transition-state theory on optB88-vdW//r²SCAN+rVV10 (no better than guessing on published processes) gives the initial uptake of Hf(NO3)4 after the inhibitor (dimethylamino)trimethylsilane (100 Pa; a layer with a one-molecule gap in each cell wherever it stays) on adsorbate-free W(110) against non-crystalline Si3N4 with 4.3 NH2 and 4.3 NH per square nanometre (precursor at 10 Pa) (remark: r2SCAN+rVV10 missed its lab check on sticking probabilities; first steps on ideal surfaces, not a film's selectivity; one patch of a glass that a learned potential made; the slab has a lower form; this approach missed its lab check on selectivity; uptake on Si3N4 may be too high; uptake on W(110) may be too high) a log10 of the uptake rate on W(110) over that on Si3N4 (150 °C) of 0.0, a log10 of the uptake rate on W(110) over that on Si3N4 (250 °C) of 0.5 and a log10 of the uptake rate on W(110) over that on Si3N4 (350 °C) of 1.4.